NbN2 (Cmce) | r²SCAN | mass density: 7.42 g/cc | cohesive energy (E_coh): 5.90 eV per atom | N(E_F): 0.149 per eV per atom
CoMnB (Pnma) | r²SCAN | net magnetic moment μ: 1.51 μ_B/atom
SnBiCl5 (P-1) | r²SCAN+rVV10 | heat of formation: -1.23 eV per atom
FeMnSe2I (C2/m) | r²SCAN+rVV10 | largest atomic magnetic moment: 4.31 μB | saturation magnetisation μ_0M_s: 0.00 T | energy gain of the FM state over the most stable alternative spin configuration: -227 meV per magnetic atom
Th4Ir7Cu (R-3m), (11-26) surface | r²SCAN | vacuum work function: 3.25 eV
PdCoGe (Pnma), double counting: fixed, bands: pbesol, kelvin: 600 | PBEsol+DMFT at 600 K with a fixed double counting | spectral weight on magnetic ions normalised to the total at the poorer edge of the DMFT energy gap, assigned 0 if there is no gap or a broad band sets it: 0.00 %
Ti2CoY2N5 (Cm) | r²SCAN | heat of formation: -1.51 eV per atom
AgMo6C (R-3m) | r²SCAN | mass density: 9.56 g/cc | energy above the convex hull of competing phases: 408 meV/atom | cohesive energy (E_coh): 5.18 eV per atom | N(E_F): 0.81 per eV per atom
InHfPo (P4/nmm) | r²SCAN+rVV10 | mean atomic volume: 30.1 A^3/atom
V4GaO10 (C2/m) | r²SCAN (remark: the magnetic order is undecided) | net magnetic moment μ: 0.00 μ_B/atom
Ga4YN5 (Pca21) | r²SCAN | mass density: 5.90 g/cc | energy above the convex hull of competing phases: 45 meV/atom | cohesive energy (E_coh): 4.81 eV per atom
BaCoInO4 (P21) | r²SCAN+U | heat of formation: -1.98 eV per atom
Ni2C (Pnnm) | r²SCAN | net magnetic moment μ: 0.00 μ_B/atom
CoNiKSe2 (C222) | r²SCAN | largest atomic magnetic moment: 2.12 μB | saturation magnetisation μ_0M_s: 0.00 T | absolute DOS spin polarization at E_F: 0.00 % | energy gain of the FM state over the most stable alternative spin configuration: -19 meV per magnetic atom
CaF2 (I4/mmm) | r²SCAN | mass density: 3.67 g/cc | energy above the convex hull of competing phases: 381 meV/atom | cohesive energy (E_coh): 5.14 eV per atom; vs experiment: CaF2 (Fm-3m): cohesive energy 374 kcal/mol; CaF2 (fluorite, Fm-3m): density 3.2 g/cm³ (colorless)
InHfPSe6 (P6322) | r²SCAN+rVV10 | mass density: 5.53 g/cc | energy above the convex hull of competing phases: 200 meV/atom | cohesive energy (E_coh): 3.79 eV per atom | N(E_F): 0.01 per eV per atom